When monoclinic AsPSiZn in Cc, no. 9 (temperature: 300) is calculated with r2SCAN, the lattice thermal conductivity along the most conductive direction at room temperature (BTE, r2SCAN) is 23.93 W m⁻¹ K⁻¹, the average LTC at room temperature excluding isotope scattering, from r2SCAN Boltzmann transport calculations is 23.24 W m⁻¹ K⁻¹, the 4ph share of heat-carrying phonon scattering at room temperature in r2SCAN is 6.07 %, the κ-weighted median phonon MFP (r2SCAN, BTE, 300 K) is 377.2 nm, the lattice thermal conductivity κ_a at room temperature from r2SCAN BTE calculations is 22.78 W m⁻¹ K⁻¹ and the phonon thermal conductivity along b at room temperature from r²SCAN Boltzmann transport calculations is 21.08 W m⁻¹ K⁻¹. We ran r2SCAN on orthorhombic MgO₃Zn₂(1 1 0) surface in Cmc2₁, no. 36 and found that its E_surf is 1.3 J m⁻².